compound  symmetry  case  functional  result
AlN  P63mc  Be on Al's site at the threading edge (a-type) dislocation, Burgers vector 1/3⟨11-20⟩, line along [0001], glide plane (1-100), core structure: 4 ring, one defect per 10.0 Å of line  r2SCAN meta-GGA  distance between Be and its closest neighboring atom at the core, charge -1 1.62 Å; Löwdin charge on Be at the dislocation core in charge state -1 1.59 e; core-centre distance of the minimum-energy site, charge -1 2.4 Å; excess Voronoi volume, in the undecorated dislocation core, of the lowest-energy site for defect charge -1 -0.9 %
cubic AlAs (aluminium arsenide)  #216  Al-site Be in the core of the 90° Al-core Shockley partial, Burgers vector 1/6⟨112⟩, line along ⟨110⟩, glide plane (111), core structure: glide set, with the double-period reconstruction, one defect per 16.1 Å of line  r2SCAN meta-GGA  distance between Be and its closest neighboring atom at the core, charge +1 2.19 Å; Löwdin charge on Be at the dislocation core in charge state +1 1.35 e; core-centre distance of the minimum-energy site, charge +1 3.5 Å; excess Voronoi volume, in the undecorated dislocation core, of the lowest-energy site for defect charge +1 6.2 %
cubic GaAs (gallium monoarsenide)  #216  substitutional Be on the Ga site at the Ga core of the undissociated 60° dislocation, Burgers vector 1/2⟨110⟩, line along ⟨110⟩, glide plane (111), core structure: glide set, with a 5/7 ring and a single period, one defect per 16.0 Å of line  r2SCAN meta-GGA  nearest-neighbor distance of Be in bulk, q = -1 2.29 Å; Löwdin partial charge of Be in the bulk for the -1 charge state 1.36 e
hexagonal GaN (gallium mononitride)  #186  interstitial Be at the threading mixed (a+c) dislocation, 1/3⟨11-23⟩ dislocation on (1-100), line parallel to [0001], energetically preferred core among those found, defect–defect distance along the line 10.4 Å  r2SCAN meta-GGA  nearest-neighbor distance of Be in bulk, q = +2 1.67 Å; Löwdin partial charge of Be in the bulk for the +2 charge state 1.62 e